When an orthorhombic Ba₆Mg₂In(1 1 0) slab [Fmmm] (11.2 Å slab) is calculated with r2SCAN, the surface energy σ is 0.41 J m⁻². We ran MACE-MPA-0 (machine-learned potential) on a tetragonal SrPt₂GaAl(1 0 0) slab [I4̄m2] (10.5 Å slab) and found that its surface energy σ is 0.95 J m⁻². When the (101) surface of Hf4NbZn5 [P4/mmm] (13.0 Å film) is calculated with r2SCAN, the surface energy σ is 2.07 J m⁻². We ran PET-OMat-S (machine-learned potential) on a tetragonal MnAgZn(1 1 0) slab [P4/nmm] (5.9 Å slab) and found that its surface energy σ is 1.33 J m⁻². When the (11-20) surface of BaAu3Si [R3m] (6.8 Å film) is calculated with HSE03 (remark: doubtful: it includes the strain energy of another functional's geometry), the surface energy σ is 0.77 J m⁻². We ran r2SCAN on a tetragonal NiZrP₂(1 0 0) slab [P4/nmm] (5.4 Å slab) and found that its surface energy σ is 1.69 J m⁻². We ran r²SCAN+SOC on an orthorhombic SrLaCo(0 0 1) slab [Cmcm] (9.8 Å slab) (remark: doubtful: it includes the strain energy of another functional's geometry) and found that its surface energy σ is 0.53 J m⁻². We ran r2SCAN on a tetragonal ZrFeNiSi₂(1 0 0) slab [I4̄m2] (7.4 Å slab) and found that its surface energy σ is 2.67 J m⁻². When the (11-20) surface of HfTaNb2C4 [R3m] (7.9 Å film) is calculated with r²SCAN+SOC (remark: doubtful: it includes the strain energy of another functional's geometry), the surface energy σ is 3.43 J m⁻². We ran r²SCAN+rVV10 on the (10-10) surface of NiCu2Zn3 [P-3m1] (3.5 Å film) and found that its surface energy σ is 1.78 J m⁻². We ran PBEsol on a cubic MgRuIrSn(1 1 0) slab [F4̄3m] (4.4 Å slab) and found that its surface energy σ is 1.69 J m⁻². When the (110) surface of Zr2Ni2GeSb [I-42d] (8.4 Å film) is calculated with HISS (remark: doubtful: it includes the strain energy of another functional's geometry), the surface energy σ is 1.81 J m⁻². When a tetragonal Ti₅Mo₃(1 1 0) slab [P4/mmm] (4.5 Å slab) is calculated with HSE06 (remark: doubtful: it includes the strain energy of another functional's geometry), the surface energy σ is 2.19 J m⁻². We ran PBEsol on a tetragonal V₄FeGe₃(1 0 1) slab [I4/mcm] (8.5 Å slab) and found that its surface energy σ is 1.97 J m⁻². When the (11-20) surface of Mg2LaZn2Sn2 [R-3m] (9.4 Å film) is calculated with r2SCAN, the surface energy σ is 0.68 J m⁻². We ran r2SCAN on a tetragonal Cs₂MoOF₅(1 0 0) slab [I4mm] (6.4 Å slab) and found that its surface energy σ is 0.14 J m⁻². When a tetragonal V₄Pt₅Au(1 1 0) slab [P4/mmm] (7.6 Å slab) is calculated with PET-OMat-S (machine-learned potential), the surface energy σ is 2.27 J m⁻². We ran PBEsol on the (010) surface of NbVO5 [P21/m] (3.7 Å film) and found that its surface energy σ is 0.51 J m⁻². When a tetragonal terbium oxide chloride(1 0 0) slab [P4/nmm] (3.9 Å slab) is calculated with r2SCAN, the surface energy σ is 0.43 J m⁻². We ran r2SCAN on a monoclinic Ti₄TaRu(0 1 0) slab [C2/m] (4.5 Å slab) and found that its surface energy σ is 2.18 J m⁻². When the (001) surface of Ru2Si [C2/m] (10.8 Å film) is calculated with HSE06 (remark: doubtful: it includes the strain energy of another functional's geometry), the surface energy σ is 2.52 J m⁻². We ran CHGNet 0.3.0 (machine-learned potential) on a B1 gallium monophosphide(0 0 1) slab (10.2 Å slab) and found that its surface energy σ is 0.01 J m⁻². In experiments on GaP (F-43m), the surface energy is 2 J/m² (single crystal, (111) face, indentation bend fracture). When a cubic ScHfRuCo(1 1 0) slab [F4̄3m] (6.7 Å slab) is calculated with HSE06 (remark: doubtful: it includes the strain energy of another functional's geometry), the surface energy σ is 2.40 J m⁻². We ran r2SCAN on the (100) surface of Ti4CrGa3 [I4/mmm] (4.3 Å film) and found that its surface energy σ is 1.81 J m⁻².